{"compound": "Fe2SnSi3", "space_group": "I4mm", "method": "AM05", "DOS within ~0.4 eV of EF [states/eV per atom]": 0.561, "spin polarization near the Fermi level [%]": 17.90, "largest local magnetic moment (spin contribution) [Bohr magnetons]": 0.253}
{"compound": "Al8 Sc3 Y1", "space_group": "P3m1", "method": "AM05", "DOS within ~0.4 eV of EF [states/eV per atom]": 0.600}
{"compound": "Ag1 Au1 Pt2 Zr8", "space_group": "I4/mmm", "method": "r2SCAN+SOC", "DOS within ~0.4 eV of EF [states/eV per atom]": 0.597}
{"compound": "Mo1 S8 Te3", "space_group": "R-3m", "method": "rev-vdW-DF2", "DOS within ~0.4 eV of EF [states/eV per atom]": 0.406, "spin polarization near the Fermi level [%]": 2.49, "largest local magnetic moment (spin contribution) [Bohr magnetons]": 0.293}
{"compound": "Co1 Si1 Ta4", "space_group": "I422", "method": "DFT-LDA", "DOS within ~0.4 eV of EF [states/eV per atom]": 0.822}
{"compound": "Zr6Ta3Ir2Rh", "space_group": "Cmmm", "system": "+1.5% biaxial strain in the (100) plane", "method": "optB88-vdW", "DOS within ~0.4 eV of EF [states/eV per atom]": 0.900}
{"compound": "Ta1 V4", "space_group": "I4/m", "method": "r2SCAN meta-GGA", "DOS within ~0.4 eV of EF [states/eV per atom]": 1.516, "highest Gamma-point phonon wavenumber of the calculated cell [cm-1]": 222.3}
{"compound": "Ag10PtAu", "space_group": "Fmmm", "method": "DFT (PBEsol)", "DOS within ~0.4 eV of EF [states/eV per atom]": 0.279, "GH [GPa]": 39.62, "Hill-averaged Young's modulus [GPa]": 108.3, "highest Gamma-point phonon wavenumber of the calculated cell [cm-1]": 179.4, "formation energy referenced to the Pmmm phases of Ag5Pt and Ag5Au [meV per atom]": -2.217, "ν_VRH": 0.366}
{"compound": "MgNiPdAl", "space_group": "I4/mmm", "method": "TM", "DOS within ~0.4 eV of EF [states/eV per atom]": 0.440, "formation energy referenced to the P4/mmm phases of MgNi2Al and MgPd2Al [meV per atom]": 25.99}
{"compound": "Hg1 Pd5", "space_group": "C2/m", "method": "HISS", "DOS within ~0.4 eV of EF [states/eV per atom]": 0.720}
{"compound": "Hf1 Pd2", "space_group": "Fmmm", "method": "r2SCAN+SOC", "DOS within ~0.4 eV of EF [states/eV per atom]": 0.515}
{"compound": "Pb1 Rh10 Sn1", "space_group": "C2/m", "system": "uniaxial strain ∥ [100]: +2%", "method": "r2SCAN+SOC", "DOS within ~0.4 eV of EF [states/eV per atom]": 1.200, "energy difference ΔE with respect to the unstrained lattice [meV per atom]": 3.789, "uniaxial stress (tension positive) [GPa]": 3.890}
{"compound": "B4 Ba2 Co1 Ir2 Rh1", "space_group": "C222", "method": "BEEF-vdW", "DOS within ~0.4 eV of EF [states/eV per atom]": 0.330, "formation energy referenced to the I-4m2 phases of BaIrRhB2 and BaIrCoB2 [meV per atom]": 3.852}
{"compound": "Nb3 Pt4 Zn1", "space_group": "I4/mmm", "method": "HSE06 hybrid DFT", "DOS within ~0.4 eV of EF [states/eV per atom]": 0.514, "GH [GPa]": 105.6, "Hill-averaged Young's modulus [GPa]": 276.2, "highest Gamma-point phonon wavenumber of the calculated cell [cm-1]": 243.5, "formation energy referenced to the P4/mmm phases of NbPt and ZnPt [meV per atom]": 148.5, "ν_VRH": 0.308}
{"compound": "N6 Ta1 Ti5", "space_group": "P-3m1", "method": "HISS", "DOS within ~0.4 eV of EF [states/eV per atom]": 0.326}
{"compound": "Cr2MoIr6Zn3", "space_group": "Cmmm", "method": "optB86b-vdW", "DOS within ~0.4 eV of EF [states/eV per atom]": 0.634}